DFT results

Q: What does r2SCAN+rVV10 give for the (001) surface plane of HfPtGe (Pnma, No. 62) (19.1 Å film)?
A: The surface energy σ is 2.4 J/m2.

Q: What does r2SCAN meta-GGA give for the (11-20) surface plane of Ti2Ni3Si4 (P-3m1, No. 164) (7.6 Å film)?
A: The surface energy σ is 1.9 J/m2.

Task: estimate the DFT-LDA result for the (11-20) surface of Y2SnC (R-3m) (3.6 Å film) (remark: doubtful: it includes the strain energy of another functional's geometry).
Answer: surface energy σ 1.2 J/m2

Task: estimate the PBEsol+SOC result for the (100) surface plane of Pt4Ni3Sn (I4/mmm, No. 139) (3.9 Å film).
Answer: surface energy σ 2.1 J/m2